Q: What does DFT-r2SCAN give for Zr2HfC2N [P-3m1]?
A: The ρ_calc is 8.792 g/cm³, the ⟨dNN⟩ is 2.310 Å, the cell length a is 3.288 Å, the lattice constant c is 8.046 Å and the mean Hf-site bond distance (CN = 6) is 2.333 Å.

In the lab, unstrained BeSe (zincblende, F-43m) shows a smallest direct gap of 5.5 eV (direct gap at zone centre).
Q: What does rVV10 give for BeSe [P4/nmm] (+1% [100] uniaxial strain)?
A: The theoretical Eg (direct) is 2.567 eV.

Q: What does SevenNet-0 (machine-learned potential) give for Ni4Cu3 [R3]?
A: The volume is 11.2 Å^3/atom.

Task: estimate the DFT-r2SCAN result for Na2Al2S3Se [C2].
Answer: formation enthalpy -1.39 eV atom⁻¹

Task: estimate the PET-OMat-S+D3(BJ) (machine-learned potential) result for RbZn4P3 [R-3m].
Answer: bulk modulus K 55 GPa

Q: What does DFT (LDA) give for Rb2PdTeSe [Imm2]?
A: The electron effective mass is 0.49 m0.

Q: What does DFT-PBEsol give for PdLiIn2 [Fm-3m]?
A: The electron-phonon coupling parameter is 0.428 and the electron mean free path (EMFP) at 300 K is 13.26 nm.

Task: estimate the DFT-PBEsol result for Mg4Zn4S5Se3 [P3m1].
Answer: min. optical phonon freq. at Γ (imag. as negative) 23.65 cm^-1, direction-averaged optical dielectric constant 5.409, Tr(κL)/3 at 300 K 7.306 W/m·K, κL perpendicular to c at 300 K 8.891 W/m·K, phonon thermal conductivity along the c-axis at 300 K 4.136 W/m·K and average lattice thermal conductivity of the isotopically pure crystal at 300 K 7.587 W/m·K

Q: What does SevenNet-l3i5 (machine-learned potential) give for MgHgZnCdTe4 [Cm] (-2% equibiaxial strain in (010))?
A: The min. optical phonon freq. at Γ (imag. as negative) is 20.68 cm^-1.

Task: estimate the DFT-PBEsol result for Sc4PAs3 [Cmmm] (+3% [010] uniaxial strain).
Answer: volume 19.8 Å^3/atom

Task: estimate the DFT-HSE06 result for W5Ag [Cmmm].
Answer: formation enthalpy 0.53 eV atom⁻¹

Task: estimate the DFT-HSE06 result for Rb3KTe2 [P-4m2].
Answer: formation enthalpy -1.12 eV atom⁻¹

Task: estimate the DFT-r2SCAN result for In3Ga3AlAs7 [R3m].
Answer: volume 25.2 Å^3/atom

Task: estimate the PET-OMAD-S (machine-learned potential) result for Nb2Mo4IrGa [Pm].
Answer: volume 15.5 Å^3/atom

Task: estimate the PET-OMAD-S (machine-learned potential) result for GaAu2Sb [R-3m] (remark: doubtful: it relaxed to a cell whose proportions differ from the given one's by over 8%).
Answer: volume 20.0 Å^3/atom

Task: estimate the DFT-PBEsol result for LiHg2TlSe3S [Cm].
Answer: transverse sound velocity vt of the polycrystalline aggregate 1.371 km s⁻¹ and Debye temperature from elastic wave velocities 153.3 K